Computed values

ZnInGaO4 (R3m), Ba on In's site by r2SCAN -> Q_Bader(Ba), q = +1 1.54 e
tetragonal perovskite TiPbO₃, Ba-for-Pb substitution (Ba_Pb) by r2SCAN -> Q_Bader(Ba), q = 0 1.59 e